Compound, Case, Method, Remark, In-Sb distance (bond to the leaving group) [Å], Magnitude of the imaginary frequency [cm-1], In-Br distance (forming bond) [Å], Angle between the forming bond and the bond to the leaving group [degrees]
the first transition state in the aqueous cleavage of the In-Sb bond of In(OH)2(H2O)-SbH2 (a cluster model of InSb) by HBr, "3 further explicit waters, etchant at 1 mol/L, its parts already together, a path on which the metal first binds the new group; at this point: In-Br forms", B3LYP-D4/C-PCM, the vibrations don't confirm a saddle, 2.773, 30, 3.333, 90